First-principles data

Formula	Symmetry	System	Theory	Remark	Substitution energy [eV]
trigonal InGa3SeS3	P3m1, trigonal	I replacing Se (I_Se), substituted fraction x = 1/4	PBEsol+D3(BJ)	doubtful: it includes the strain energy of another functional's geometry	1.05
GaAlP2	P1	In substituting for Ga (site 1 of 4), 1 in 8	PET-MAD-S 1.6 (machine-learned potential)	-	0.45
triclinic Si2CGe	P1, triclinic	As replacing Ge (As_Ge) (site 3 of 3), substituted fraction x = 1/6	rev-vdW-DF2	doubtful: it includes the strain energy of another functional's geometry	0.10
rhombohedral MgHgSeTe	R3m, rhombohedral	Sb replacing Te (Sb_Te) (next to 3 Hg and 1 Mg), substituted fraction x = 1/8	PET-OMat-S (machine-learned potential)	-	1.04